According to DFT (PBEsol), rocksalt-structured Al₀.₈₃Sc₀.₁₇N with substitutional In at a cation fraction of 8.33% (stress-free, one quasi-random Al36Sc8In4N48 cell) (remark: not checked against measurements) has a unit-cell parameter a of 4.190 Å.
At the DFT (PBEsol) level, TiO₂ (rutile, 16 f.u.) with Be-for-Ti substitution (×1) and interstitial Be (×1) (lowest arrangement found, stress-free, space group C2/m, the ideal rutile cell's axes a ≤ b) (remark: not checked against measurements; the rutile cell is partly reconstructed; the rutile cell can't hold a distortion that may lower it) shows a cell parameter a of 4.567 Å, a lattice constant b of 4.667 Å, a unit-cell dimension c of 2.922 Å and a V/f.u. of 31.14 Å³.
At the r2SCAN meta-GGA level, La₂Ir₇ in R3̄m, No. 166 shows a lattice parameter a (hexagonal setting) of 5.371 Å and a lattice parameter c (hexagonal setting) of 39.526 Å.
At the DFT (PBEsol) level, barium-doped TiO₂ anatase (2 Ba in place of titanium and 2 vacant oxygen sites in 8 formula units) (lowest arrangement found, stress-free, space group P-1, the ideal anatase cell's axes a ≤ b) (remark: not checked against measurements; the anatase cell is probably only metastable) shows a cell parameter a of 3.765 Å, a lattice constant b of 3.917 Å, a unit-cell dimension c of 10.991 Å, a V/f.u. of 39.87 Å³ and a maximum deviation from 90° of the angles between lattice vectors of 9.4 degrees.
At the DFT-LDA level, ZrO₂:Ca (Pca2₁, 3.12% cation-site substitution, 1.56% of O sites vacant for charge balance) ((001) film at -3% biaxial strain, one quasi-random Zr31CaO63 cell) (remark: not checked against measurements) shows a unit-cell parameter a of 5.058 Å, a b of 4.869 Å and a cell length c of 5.165 Å.
At the r2SCAN meta-GGA level, Ag₀.₉₁₇Cu₀.₀₈₃ (fcc, random solid solution) shows an a-axis lattice parameter of 4.069 Å, a ⟨r_Ag-Ag⟩, mean bond length of 2.886 Å, a mean first-neighbor Ag-Cu distance of 2.835 Å and a ⟨r_Cu-Cu⟩, mean bond length of 2.826 Å.
At the DFT (PBEsol) level, wurtzite-type AlN with indium substituted on 33.3% of the cation sites ((0001) film at -1% biaxial strain, one quasi-random Al32In16N48 cell) (remark: not checked against measurements) shows a unit-cell parameter a of 3.214 Å and a cell length c of 5.270 Å.
According to r2SCAN meta-GGA, rock salt Al0.67Sc0.33N with Hf on 6.25% of the cation sites and compensating vacancies on 2.08% of the cation sites (stress-free, one quasi-random Al28Sc16Hf3N48 cell) (remark: not checked against measurements) has a unit-cell parameter a of 4.262 Å.
According to DFT (PBEsol), wurtzite-type AlN with erbium substituted on 25% of the cation sites (stress-free, one quasi-random Al36Er12N48 cell) (remark: not checked against measurements) has a unit-cell parameter a of 3.281 Å and a cell length c of 5.103 Å.
At the r²SCAN+rVV10 level, rocksalt-structured Al₀.₈₃Sc₀.₁₇N with substitutional Lu at a cation fraction of 4.17% (stress-free, one quasi-random Al38Sc8Lu2N48 cell) (remark: not checked against measurements) shows a unit-cell parameter a of 4.165 Å.
According to DFT-LDA, rutile-type TiO₂ with 1 V on the Ti sublattice and 1 N on the O sublattice per 8-formula-unit cell (lowest arrangement found, stress-free, space group Cm, the ideal rutile cell's axes a ≤ b) (remark: not checked against measurements) has a cell parameter a of 4.561 Å, a lattice constant b of 4.561 Å, a unit-cell dimension c of 2.912 Å, a V/f.u. of 30.28 Å³ and a maximum deviation from 90° of the angles between lattice vectors of 0.7 degrees.
According to RPBE, iridium has an a-axis lattice constant of 3.8862 Å. In experiments on Ir (Fm-3m), a = 3.84 Å (fcc, 298 K).
According to DFT (PBEsol), ZrO₂:Gd (Pca2₁, 6.25% cation-site substitution, 1.56% of O sites vacant for charge balance) ((111) film at +2% biaxial strain, one quasi-random Zr30Gd2O63 cell) (remark: not checked against measurements) has a unit-cell parameter a of 5.301 Å, a b of 5.117 Å and a cell length c of 5.148 Å.
According to DFT (PBEsol), polar orthorhombic (Pca21) Hf₀.₅Zr₀.₅O₂ ((001) film at -2% biaxial strain, one quasi-random Hf16Zr16O64 cell) (remark: not checked against measurements) has a unit-cell parameter a of 5.137 Å, a b of 4.934 Å and a cell length c of 5.126 Å.
According to DFT (PBEsol), L12 NbRu3 in Pm-3m has an a-axis lattice constant of 3.852 Å.
According to DFT-LDA, wurtzite Al0.75Sc0.25N with Zn on 12.5% of the cation sites and compensating vacancies on 4.17% of the N sites (stress-free, one quasi-random Al30Sc12Zn6N46 cell) (remark: not checked against measurements) has a unit-cell parameter a of 3.237 Å and a cell length c of 4.936 Å.